{"formula": "4H-SiC", "case": "In substituting for C, hexagonal C position in the 4H lattice, charge q = +1, 2 unpaired e⁻, free-carrier scattering omitted, defects at 1E20/cm3, directional avg.", "xc": "PBEsol (partly with r2SCAN force constants) + T-matrix and Boltzmann transport", "remark": "the same calculation in r2SCAN missed its lab check on dopants that give free carriers; the defect's scattering is probably a little low; leaves out scattering by the defect's spin or reorientation; from a small supercell, whose images affect the defect strongly; sensitive to a small gap between the defect's levels", "κ_lat at 300 K with the defect modeled as a pure force-constant perturbation [W/(m K)]": 167}
{"formula": "non-crystalline InGaZnO₄ formed by cooling at 270 kelvin per picosecond", "case": "Ga atom (bonded to 5 O; to 4 O without the defect; 3.85 Å from the defect) at an O vacancy (charge +2; the missing O was bonded to 2 In and 2 Zn; nearest metals Zn at 1.6 Å, Zn at 1.9 Å, In at 2.5 Å, In at 2.6 Å and Ga at 3.0 Å)", "xc": "r2SCAN meta-GGA", "remark": "not checked against measurements; a learned potential made the glass; includes a lasting rearrangement of the glass; without the cell's charged background, about 0.2 eV higher per unit of positive charge; with the core hole its sign may differ", "ΔEB(Ga 1s, initial state) with respect to the pristine-film Ga average [eV]": 0.03, "defect-induced initial-state shift in the Ga 1s binding energy of the same atom [eV]": -0.10}
{"formula": "Al₃Sc", "case": "open [112̄] step on the (111) surface, L12 structure, unreconstructed, one layer high, from the vicinal (243) surface with terraces 8.6 Å wide, second lowest-energy edge termination in PBEsol at midway chemical potentials, whose least coordinated atom is Al with 6 neighbours, with 0.33 fewer Sc atoms per period than the crystal and its terraces would have", "xc": "r2SCAN+rVV10 on rescaled PBEsol geometries", "remark": "such dipoles came out smaller than the few measured ones", "step dipole moment per repeat unit (positive when it reduces the work function) [D]": -0.022}
{"formula": "the aqueous cleavage of the Si-O bond of SiF3-OB(OH)2 (a cluster model of borosilicate glass) by water (helped by H3PO4)", "case": "3 further explicit waters, etchant at 1 mol/L, associative path", "xc": "PBE0-D3(BJ)/SMD//B3LYP-D4", "remark": "this method missed its lab check; in ωB97M-V/SMD it lies below a neighboring minimum, so is no barrier from that side", "relative free energy of the second transition structure (H transfer) at 25 °C, with the sum of the isolated reactants set to zero [kJ mol⁻¹]": 14.7, "relative Gibbs energy of the third transition state (hydrogen transfer, 25 °C, separated reactants = 0) [kJ mol⁻¹]": 32.0}
{"formula": "B1 ZrN", "case": "Ir substituting for Zr", "xc": "GGA-PBEsol", "remark": "not checked against measurements", "diagonal component of the isotropic elastic dipole tensor, P11 = P22 = P33 (positive for lattice expansion) [eV]": -5.1}
{"formula": "Mo", "sg": "Im3̄m", "case": "sheared along [1̄1̄1] on (112) with all other stress components relaxed to a constant 2 GPa hydrostatic tension, stress and strain in excess of their hydrostatic values", "xc": "r2SCAN meta-GGA", "separation of the neighboring molybdenum atoms pulled apart most when sheared to 0% strain [Å]": 3.159, "separation of the neighboring molybdenum atoms pulled apart most when sheared to 1.4% strain [Å]": 3.177, "separation of the neighboring molybdenum atoms pulled apart most when sheared to 3.5% strain [Å]": 3.205, "separation of the neighboring molybdenum atoms pulled apart most when sheared to 7% strain [Å]": 3.255, "separation of the neighboring molybdenum atoms pulled apart most when sheared to 10.5% strain [Å]": 3.309, "separation of the neighboring molybdenum atoms pulled apart most when sheared to 14% strain [Å]": 3.365}
{"formula": "a-Ga-Zn-O (cation ratio Ga:Zn = 5:1)", "case": "O atom (bonded to 2 Ga at 1.77 to 1.79 Å), non-defective cell, melt-quench realization 1", "xc": "LAK on r2SCAN geometries", "remark": "such values missed their lab check; a learned potential made the glass", "oxygen-17 quadrupolar coupling C_Q [MHz]": 5.17}
{"formula": "Ge(100)-(2×1), with one H on each dimer atom", "case": "N atom (in C9H24HfN3; bonded to 2 C and Hf; one of 3 alike) of the adsorbed product of the step Ge-H* + Hf(NEtMe)4 → Ge-Hf(NEtMe)3* + HNEtMe, coverage 0.78 per nm²", "xc": "r2SCAN ΔSCF on r2SCAN+rVV10 geometries", "remark": "not checked against measurements; the product may have lower forms", "change in N 1s binding energy from its value for N bonded to 2 C and one Hf in tetrakis(ethylmethylamido)hafnium(IV) vapour [eV]": -0.13, "N 1s core-level shift in the initial-state approximation, referenced to N bonded to 2 C and one Hf in the free Hf(NEtMe)4 molecule [eV]": 1.19, "N 1s final-state shift vs. N bonded to 2 C and Hf in TEMAHf vapor [eV]": -1.32}
{"formula": "ZrO2", "sg": "Pca21", "case": "As on Zr's site", "xc": "HSE06 hybrid DFT", "shortest As–O bond length, q = +1 [Å]": 1.78, "As off-site displacement, q = +1 [Å]": 0.28, "shortest As–O bond length, q = -1 [Å]": 1.82, "As off-site displacement, q = -1 [Å]": 0.42}
{"formula": "a-In-Zn-O (cation ratio In:Zn = 1:2)", "case": "O atom (bonded to 1 In and 3 Zn; 3.19 Å from the defect) at interstitial H (charge +1; as a hydroxyl; nearest metals Zn at 2.4 Å, Zn at 2.6 Å, Zn at 2.6 Å, In at 2.7 Å and In at 2.8 Å)", "xc": "r2SCAN meta-GGA", "remark": "such values missed their lab check; a learned potential made the glass", "oxygen-17 quadrupolar coupling C_Q [MHz]": 2.16, "quadrupole asymmetry parameter η": 0.76}
{"formula": "gas-phase dissociative electron attachment e⁻ + Ga(dmae) → Ga + dmae⁻", "case": "dmae: 2-dimethylaminoethoxo", "xc": "ωB97M-V//ωB97X-D3(BJ)", "remark": "not checked against measurements", "thermochemical threshold at 0 K [eV]": 2.65}
{"formula": "Mo-doped polar orthorhombic (Pca2_1) ZrO₂ with Mo on 6.25% of the cation sites and compensating vacancies on 3.12% of the cation sites", "case": "zero external stress, random alloy modelled by one Zr₂₉Mo₂O₆₄ SQS", "xc": "r2SCAN+rVV10", "⟨Z*⟩ of Mo [e]": 6.49, "⟨Z*⟩ of Zr [e]": 5.41, "⟨Z*⟩ of O [e]": -2.66}
{"formula": "the gas-phase dissociative electron attachment e⁻ + VO(OMe) → V(OMe)⁻ + O", "xc": "r2SCAN-D4//ωB97X-D3(BJ)", "remark": "not checked against measurements", "thermochemical threshold at 0 K [eV]": 5.96}
{"formula": "SiO₂ (amorphous, low density)", "case": "one CO2 molecule, transition state at a single cell's bottleneck: centre to nearest atom of the empty glass 2.83 Å, ring composition 9 Si and 9 O, shortest guest–glass separation C···O 2.89 Å", "xc": "r2SCAN+rVV10", "remark": "the glass is a bond-switching model", "total Bader charge of the molecule [e]": -0.03, "longest molecular bond length [Å]": 1.171, "largest single-atom displacement of the glass network [Å]": 0.14, "glass deformation energy E_def [eV]": 0.03}
{"formula": "substrate-free HfO₂ film with a thickness of 5 cation layers, cut parallel to the (111) plane of the polar Pca21 crystal", "case": "polar axis along c, in-plane lattice parameters relaxed, areas refer to the as-cut cell, clean surfaces", "xc": "one-shot HSE06 on r2SCAN+rVV10 orbitals and geometries", "remark": "not checked against measurements", "parent bulk phase energy with the monoclinic (P21/c) bulk set to zero [meV per cation]": 71.9}
{"formula": "dissociation step *CH₂C(O)CHC(C)O → *CH₂C(CH)O + *CCO on the (101̄1) facet of Ru", "xc": "optB88-vdW//rev-vdW-DF2", "remark": "the same calculation in rev-vdW-DF2 missed its lab check", "reaction barrier measured from the adsorbed reactant [eV]": 1.06}
{"formula": "self-trapped-hole peroxide center with net charge +2 in amorphous In-Zn mixed oxide ([In]:[Zn] = 1:1)", "case": "on atoms within a few Å of an O site at the top of the valence band, originally bonded to Zn at 1.95 Å, Zn at 1.97 Å, Zn at 2.00 Å, In at 2.23 Å, Fermi level at the conduction band minimum, against the perfect film", "xc": "HSE06 (relaxed in HSE06)", "remark": "a learned potential made the glass; not checked against measurements, and a related check on crystals missed; one site in one model", "formation energy in charge state +2 [eV]": 2.88}
{"formula": "SiH3(NMe2) adsorbed on Ir(111), with a quarter layer of O in fcc hollows (2×2)", "case": "coverage 0.98 per nm², intact", "xc": "r2SCAN+rVV10", "remark": "at best metastable, as a reacted form is lower in r2SCAN+rVV10", "shortest N_ads–Ir_surf bond distance [Å]": 2.28, "largest Si-N bond length change, adsorbed minus free molecule [Å]": 0.107, "largest C-N bond length change, adsorbed minus free molecule [Å]": 0.045, "largest Si-H bond length change, adsorbed minus free molecule [Å]": -0.012}
{"formula": "3-layer stack of BN in Ab Ba Ab stacking", "case": "sites labeled bottom to top, uppercase for anions and lowercase for cations", "xc": "HSE06-D3(BJ) on r2SCAN+rVV10 geometries", "remark": "not checked against measurements", "potential step (top vacuum minus bottom vacuum) [mV]": 0.0, "P_2D (out of plane, positive upward) [pC/m]": 0.000}
{"formula": "(2×1) Si(100) with one chlorine atom chemisorbed on each atom of the surface dimers", "case": "etch step (*Si)2(*SiCl)Si• + CF3I(g) → (*Si)2(*SiCl)SiI + CF3(g) (the dangling bond taking I from CF3I), 1.18 nm² surface cell", "xc": "HSE06-D3(BJ)//r2SCAN+rVV10 with a ωB97M-V cluster correction", "remark": "not checked against measurements", "ΔE (separated reactants → separated products) [eV]": -0.63, "final-state energy relative to the separated reactants (products still adsorbed) [eV]": -0.73, "desorption energy of the gas-phase product [eV]": 0.10}
{"formula": "tetragonal Hf₀.₅Zr₀.₅O₂:Ce (P42/nmc, Ce at 6.25% of cations)", "case": "polar-phase (111) in-plane lattice, ε∥ = +1%, this phase in its lowest-energy epitaxial orientation, single quasirandom Hf₁₅Zr₁₅Ce₂O₆₄ supercell", "xc": "HSE06 on r2SCAN+rVV10 geometries", "remark": "not checked against measurements", "calculated bandgap (counting any defect levels) [eV]": 4.2}
{"formula": "AlCl3 adsorbed on chlorinated α-Al2O3(0001), with 5.1 terminal Cl and 5.1 bridging OH per nm²", "case": "coverage 0.73 per nm², intact", "xc": "r2SCAN+rVV10", "deformation energy of the surface [eV]": 0.72, "adsorbate strain energy (distortion/interaction analysis) [eV]": 0.36, "adsorbate-surface interaction energy E_int at the adsorbed geometry [eV]": -1.82, "non-local van der Waals contribution to the adsorption energy [eV]": -0.42, "change in vibrational zero-point energy (ZPE) due to adsorption [eV]": 0.03, "highest harmonic vibrational frequency of the adsorbate [1/cm]": 600}
{"formula": "wurtzite GaN", "sg": "P6₃mc", "case": "H at an interstitial site neighboring Sc substituting for Ga, charge +1, Cs symmetry, local vibrational mode: the 2nd highest of 5, a bend or wag of H across its bond to N", "xc": "r2SCAN meta-GGA", "mode frequency (harmonic) [1/cm]": 1003}
{"formula": "amorphous mixed oxide of indium, gallium and zinc in the atomic proportions 2:2:1", "case": "In atom (bonded to 5 O; 3.71 Å from the defect) at interstitial H (charge -1; as H on metal; nearest metals In at 1.8 Å, Ga at 2.7 Å, In at 2.9 Å, Ga at 3.3 Å and Ga at 3.7 Å)", "xc": "r2SCAN meta-GGA", "remark": "not checked against measurements; a learned potential made the glass; usually not the lowest form at this charge; includes a lasting rearrangement of the glass; without the cell's charged background, about 0.2 eV higher per unit of positive charge; with the core hole its sign may differ", "ΔEB(In 1s, initial state) with respect to the pristine-film In average [eV]": 0.32, "defect-induced initial-state shift in the In 1s binding energy of the same atom [eV]": 0.05}